Computed values

We ran optB88-vdW on Zn4Au5Ag (space group C2/m) (remark: doubtful: it includes the strain energy of another functional's geometry) and found that its formation enthalpy is -0.1 eV/atom.

When TiCd2O4 (space group C2/m) is calculated with r²SCAN, the formation enthalpy is -2.1 eV/atom.

We ran AM05 on ZnPt2Y (space group P4/mmm) and found that its formation enthalpy is -0.8 eV/atom.

When GaRhSr (space group P4/nmm) is calculated with r²SCAN, the formation enthalpy is -0.7 eV/atom.